compound; symmetry; system; theory; remark; result
densified amorphous SiO₂ network; -; one Kr atom, bottleneck of one cell, ring = 7 Si + 7 O, d(bottleneck center–nearest atom) = 1.91 Å in the unperturbed host, guest–host d_min = 2.63 Å for Kr···O; r2SCAN on r2SCAN+rVV10 geometries; "not checked against measurements; the glass is a bond-switching model"; "bottleneck energy of the easiest permeation path through the glass, relative to the permeant in vacuum 3.44 eV; diffusion energy barrier ΔE_diff (top of the easiest pathway through the glass, with the lowest-energy site as zero) 2.88 eV"
isolated Cu adatom on an (111)-oriented fcc Cu surface; -; ideal truncation of the bulk crystal; PBEsol + transition-state theory with r2SCAN vibrations; "the same calculation in r2SCAN missed its lab check; the barrier is too low for transition-state theory"; "log10 of the defect diffusion coefficient in cm²/s at 300 °C -4.0; log10 of the surface mass-transport diffusion coefficient δD in cm³/s at 100 °C -23.4; log10 of the surface mass-transport diffusion coefficient δD in cm³/s at 300 °C -18.8; log10 of the surface mass-transport diffusion coefficient δD in cm³/s at 400 °C -17.5"
Re(0001) with 3.8 F per nm² on its terrace; -; etch step *ReF2 + *F → ReF3(g) (the Re is an adatom, and takes F from the terrace), 1.05 nm² cell; r2SCAN+rVV10; -; ZPE correction to Ea -0.01 eV
NaCl-type MgO–BeO superlattice with (110) orientation; -; stacking: 4/2 cation planes, applied stress: none, space group: P21; r2SCAN+rVV10; not checked against measurements; "ECoN(Be) 3; Δr_max(Be) from the ideal site 1.05 Å; Δr_max(O) from the ideal site 0.48 Å"
O_i defect in amorphous Ga-Zn oxide, cation ratio Ga:Zn = 5:1; -; at a site where it rests at charge 0 as a peroxide ion, with O bonded to Ga at 1.89 Å, and O bonded to Ga at 1.93 Å, Ga at 1.96 Å; HSE06 (relaxed in HSE06); "a learned potential made the glass; not checked against measurements, and a related check on crystals missed; one site in one model"; correlation energy U -1.14 eV
Cu₂O(100) surface bearing 5.6 bridging OH groups per nm², representing the native oxide of copper; -; "HfCl4 adsorbed on a full inhibitor layer of 3-hexyne (bound by hexyne + H* → C6H11*; 2.8 per nm²), less one molecule per cell,, slab cell with a surface area of 1.43 nm²"; transition-state theory on HSE06-D3(BJ)//r2SCAN+rVV10; "not checked against measurements; with estimated vibrations"; "Arrhenius parameter Ea of molecular desorption at 250 °C 1.21 eV; base-10 logarithm of the rate constant for desorption of the intact molecule in s⁻¹ at 150 °C 2.7; base-10 logarithm of the rate constant for desorption of the intact molecule in s⁻¹ at 250 °C 5.5; base-10 logarithm of the rate constant for desorption of the intact molecule in s⁻¹ at 350 °C 7.3"
SiBr3CH3 adsorbed on Si-terminated hexagonal MoSi2(10-11); -; -; rev-vdW-DF2; -; "change in zero-point energy upon adsorption 0.01 eV; Bader charge on the adsorbate (net) -0.02 e; adsorbate-induced work function change, one adsorbate per 1.07 nm² -0.16 eV; highest adsorbate normal-mode frequency (harmonic approximation) 3035 cm-1"
dissociation of adsorbed WI₃ into WI₂* and I* on Si-terminated t-WSi₂(112) (tetragonal); -; -; r2SCAN+rVV10//rev-vdW-DF2; this method puts whole depositions too far uphill; reaction energy E_rxn, non-interacting separate adsorbates -0.27 eV
gaseous NiCl2(PH3); -; -; PBE0-D3(BJ); a ground state's spin is unsure; energy of the broken-symmetry singlet relative to the triplet 28.1 kJ mol⁻¹
hydroxylated monoclinic ZrO2(-111), with 4.5 bridging OH per nm²; -; "HfCl4 adsorbed on a full inhibitor layer of bis(dimethylamino)dimethylsilane (bound by SiMe2(NMe2)2 + H* → SiC4H12N* + C2H7N; 2.3 per nm²), less one molecule per cell,, 1.33 nm² cell"; r2SCAN+rVV10; -; "shortest Cl–Zr distance between the molecule and the surface (Cl in the molecule, Zr in the surface) 2.70 Å; shortest Hf–O distance between the molecule and the surface (Hf in the molecule, O in the surface) 1.98 Å; z(Hf, precursor) − z(top heavy atom, undisturbed layer) -1.8 Å; net Bader charge of the adsorbed molecule -0.21 e"
PF₃/NiAl(110) with mixed Al/Ni termination; -; -; RPBE//rev-vdW-DF2; the same calculation in rev-vdW-DF2 missed its lab check on binding energies; "ΔG_ads (harmonic approximation, 200 °C, 10 Pa) 0.77 eV; ΔG_ads (harmonic approximation, 300 °C, 10 Pa) 1.01 eV; ΔG_ads (harmonic approximation, 400 °C, 10 Pa) 1.26 eV"
gaseous GeH2(OH2); -; name: aquadihydridogermanium; ωB97M-V without VV10//ωB97X-D3(BJ); -; magnitude of the dipole moment 3.39 D
gas-phase dissociation VO(OiPr)3 → V(OiPr)3 + O; -; -; PBE0-D3(BJ)//ωB97X-D3(BJ); not checked against measurements; D_0 5.93 eV
baddeleyite-type HfO₂; -; Os_Hf, total spin moment of 1 μB in the -3 charge state and 0 μB in the -4 charge state, with a metastable structure in the -3 charge state; r²SCAN; "one charge is never the lowest (negative U); the host also self-traps holes; such values missed their lab check"; PL FWHM (0 K, hole capture, initial charge -4) 0.49 eV
amorphous phase of In-Ga-Zn-O with 2:3:1 cation stoichiometry; -; "Ga atom (bonded to 5 O; 3.43 Å from the defect) at an O vacancy (charge +2; the missing O was bonded to 1 In and 2 Ga; nearest metals Ga at 2.2 Å, In at 2.3 Å, Ga at 2.4 Å, Ga at 3.4 Å and Zn at 3.5 Å)"; HSE06 on r2SCAN geometries; "such values missed their lab check; a learned potential made the glass"; C_Q (e²qQ/h) of ⁷¹Ga -19.2 MHz
cyclo[CH(Si)CHCHCHCH] adsorbed on Si-terminated HfSi(210) (axes b < c < a); -; -; rev-vdW-DF2; this method missed its lab check; formation energy (gas-phase references: SiH₄, CH₄, H₂) 5.21 eV
CH₃C(C)C(CH₃)CO* + O* → CH₂C(C)C(CH₃)CO* + OH* step on the (101̄5) surface of Ru; -; -; rev-vdW-DF2; not checked against measurements; reaction energy E_rxn, non-interacting separate adsorbates -0.17 eV
a-Ta₂O₅ with a surface OH coverage of 4.7 per nm²; -; "reaction [C2H5O]* + Ru(EtCp)2 → EtCp* + [C2H5O]Ru(EtCp) (Ru(EtCp)2 = bis(ethylcyclopentadienyl)ruthenium) at a full inhibitor layer of ethanol (bound by EtOH + OH* → C2H5O* + H2O; 4.7 per nm²), A = 1.27 nm², P = 10 Pa"; transition-state theory on ωB97M-V//r2SCAN+rVV10; "not checked against measurements; from a constrained structure, not a true saddle; one patch of a glass that a learned potential made; the products lie above the transition state; the separated products may be too high; the slab has a lower form; with estimated vibrations"; "log10(net TOF / s⁻¹) at 150 °C, without competing reactions -28.1; log10(net TOF / s⁻¹) at 250 °C, without competing reactions -22.4; log10(net TOF / s⁻¹) at 350 °C, without competing reactions -19.0"
gas-phase reaction Rh(EtCp)(chd) → Rh(EtCp) + chd; -; chd: 1,3-cyclohexadiene; a collision-limit estimate on ωB97M(2)//PBE0-D3(BJ); not checked against measurements; "upper-bound log10 k(p→∞) at 200 °C, with k in s⁻¹ -20.4; upper-bound log10 k(p→∞) at 300 °C, with k in s⁻¹ -13.1; upper-bound log10 k(p→∞) at 400 °C, with k in s⁻¹ -8.0"
transition state for the gas-phase ligand-exchange reaction TiI₄ + Al(CH₃)₃ → Ti(CH₃)I₃ + Al(CH₃)₂I; -; step 1 of the 2-step singlet mechanism; ωB97X-D3(BJ); -; "imaginary frequency ν‡ (absolute value) 78 cm-1; net Hirshfeld charge on the first reactant moiety 0.22 e"
gaseous Bi(OH); -; name: hydroxobismuth; CCSD(T)//ωB97X-D3(BJ); not checked against measurements; "first vertical ionization energy 7.80 eV; adiabatic ionisation potential (AIP) 7.79 eV; E(neutral) − E(anion) with both at the neutral equilibrium geometry 0.98 eV; electron affinity E(optimized neutral) − E(optimized anion) 1.13 eV; VDE of the anion 1.13 eV"
wurtzite ZnO; P63mc; Al on Zn's site next to a vacancy of Zn, charge -1; r²SCAN; -; "QTAIM charge of a single O atom 1.2 Å away from the defect centre -1.43 e; O Bader charge averaged over 2 atoms located 2.4 Å from the center of the defect -1.44 e; Zn Bader charge averaged over 2 atoms located 2.7 Å from the center of the defect 1.27 e; QTAIM charge of a single O atom 2.7 Å away from the defect centre -1.24 e; QTAIM charge of a single Zn atom 2.8 Å away from the defect centre 1.27 e; QTAIM charge of a single O atom 2.8 Å away from the defect centre -1.25 e"
wurtzite BeO; P6₃mc; P_O, charge state q = 0, spin S = 1/2, defect density 1×10²⁰ cm⁻³; PBEsol (partly with r2SCAN force constants) + T-matrix and Boltzmann transport; "the same calculation in r2SCAN missed its lab check; leaves out scattering by the defect's spin or reorientation; the change in the bonds probably reaches beyond the atoms calculated; from a small supercell, whose images affect the defect strongly; rough, as an atom is too loosely held to be harmonic"; "avg. phonon-defect scattering rate (ΔM only, f = 3 THz) 0.16 ns⁻¹; avg. phonon-defect scattering rate (ΔM only, f = 4 THz) 0.57 ns⁻¹; avg. phonon-defect scattering rate (ΔM only, f = 6 THz) 4.2 ns⁻¹; avg. phonon-defect scattering rate (ΔM only, f = 8 THz) 25 ns⁻¹; avg. phonon-defect scattering rate (ΔM only, f = 12 THz) 36 ns⁻¹; avg. phonon-defect scattering rate (ΔM only, f = 16 THz) 42 ns⁻¹"
the gas-phase reaction Sn(thd)2 → Sn(thd) + thd; -; thd: 2,2,6,6-tetramethyl-3,5-heptanedionato; a collision-limit estimate on ωB97M-V//PBE0-D3(BJ); not checked against measurements; "upper-bound log10 k(p→∞) at 200 °C, with k in s⁻¹ -19.4; upper-bound log10 k(p→∞) at 300 °C, with k in s⁻¹ -12.2; upper-bound log10 k(p→∞) at 400 °C, with k in s⁻¹ -7.1"
amorphous Si₂₈B₆P₄O₇₅ (BPSG, 3 B : 2 P : 14 Si); -; reaction P-O + H2 → P-H + H-O of one molecule with one P-O bond, encounter complex before reaction at one bond taken as typical, 1.56 Å long, attacked P 4-fold coordinated by O, leaving O attached to 1 P and 1 Si at 143° from the bond; r2SCAN+rVV10; the glass is a bond-switching model; "P(attacked)–O(leaving) distance 1.56 Å; interatomic distance from the attacked P center to the attacking H of the reacting molecule 3.11 Å; d(H_attacking–H_transferred) 0.74 Å; distance between the leaving O and the transferred H 2.63 Å"
B3 V2; Cmcm; r2SCAN-optimized geometry with lattice parameters c < a < b; HSE06 + Boltzmann transport with a constant mean free path; "the same calculation in r2SCAN missed its lab check; the mean Hall coefficient's sign depends on the scattering that is assumed"; "ordinary Hall coefficient for B ∥ a and ωcτ ≪ 1 at 295 K (RH < 0 for electrons) 0.405 ×10⁻¹⁰ m³/C; normal Hall coefficient at 295 K (low field along b, negative for n-type conduction) 0.789 ×10⁻¹⁰ m³/C; low-field ordinary Hall coefficient RH at 295 K for B ∥ c 1.85 ×10⁻¹⁰ m³/C; direction-averaged ordinary low-field Hall coefficient RH at 295 K (negative for electrons) 1.01 ×10⁻¹⁰ m³/C"
the gas-phase reaction Ir(hfac)(cod) → Ir(hfac) + cod; -; cod: 1,5-cyclooctadiene, hfac: hexafluoroacetylacetonato; a collision-limit estimate on PBE0-D3(BJ); not checked against measurements; "upper-bound log10 k(p→∞) at 200 °C, with k in s⁻¹ -33.6; upper-bound log10 k(p→∞) at 300 °C, with k in s⁻¹ -24.1; upper-bound log10 k(p→∞) at 400 °C, with k in s⁻¹ -17.4"
ZrO₂ (polar orthorhombic, No. 29) doped with Sc and V on 3.12% and 3.12% of the cation sites respectively; -; relaxed lattice parameters and positions (zero stress), one Zr₃₀ScVO₆₄ SQS, no configurational averaging; HSE06; -; "mean static relative permittivity at constant strain 27.0; long-axis (a) static dielectric constant, strain-clamped 22.1; κ along b (static, fixed strain) 29.3; static dielectric constant parallel to the polarization axis c at constant strain 29.5"
gaseous Mo(allyl)2⁺; -; quartet, cation of: bis(allyl)molybdenum; PBE0-D3(BJ)//ωB97X-D3(BJ); -; doublet–quartet electronic energy gap (ED − EQ) 0.24 eV
amorphous form of In₂O₃; -; "O atom (neighbours In at 2.16 Å (which has 5 O), In at 2.16 Å (5 O), In at 2.23 Å (5 O), In at 2.28 Å (5 O); 2.29 Å from the defect) at an O vacancy (charge +2; the missing O was bonded to 4 In; nearest metals In at 2.2 Å, In at 2.4 Å, In at 2.4 Å, In at 2.7 Å and In at 4.0 Å)"; r2SCAN with half a core hole; "such values missed their lab check; a learned potential made the glass"; "oxygen K-edge absorption threshold shift ΔE relative to the same atom in the absence of the defect 0.12 eV; shift in the center of gravity of the O K-edge absorption relative to the same atom without the defect -0.39 eV"
clean Si₀.₇₅Ge₀.₂₅(001)-(2×1) surface, pseudomorphically strained to Si (−1.0% strain); -; reaction SiH2Cl2(g) → SiHCl2* + H* (dissociative adsorption) at the two atoms of one dimer (bare Si and bare Si), lateral cell area of 2.36 nm²; transition-state theory on r2SCAN+rVV10; "this method missed its lab check on barriers; one random arrangement of the alloy"; "log10 of the number of barrier crossings per second per free site from the gas at 1 Torr, 400 °C 1.6; log10 of the number of barrier crossings per second per free site from the gas at 1 Torr, 600 °C 1.7; log10 of the number of barrier crossings per second per free site from the gas at 1 Torr, 800 °C 1.7; log10 of the number of barrier crossings per second per free site from the gas at 1 Torr, 1000 °C 1.8; log10 of the rate constant in s⁻¹ from the adsorbed state at 400 °C 9.9; log10 of the rate constant in s⁻¹ from the adsorbed state at 600 °C 10.4"
the gas-phase dissociation AlHBr → AlH + Br; -; -; r2SCAN-D4//ωB97X-D3(BJ); not checked against measurements; D_0 3.35 eV